[TASK] interstitial hydrogen near the interface between amorphous HfO2 and the underlying amorphous InGa3Zn2O8, 0.6 Å into the amorphous InGa3Zn2O8 from interface 2, bonded to 1 O at charge +1, bonded to 1 Ga + 1 Hf at charge -1 (remark: one site in one model; shallow levels aren't counted): equilibrium trap charge state with EF at Ev of a-InGa3Zn2O8 = 1 e, q(EF = E_CBM), a-InGa3Zn2O8 = -1 e
[HSE06] V_O near the a-Al2O3/a-InGa3Zn2O8 interface, 4.9 Å into the amorphous InGa3Zn2O8 from interface 1 (remark: one site in one model; shallow levels aren't counted; a lower structure may be missing): equilibrium trap charge state with EF at Ev of a-InGa3Zn2O8 = 2 e, q(EF = E_CBM), a-InGa3Zn2O8 = 0.00 e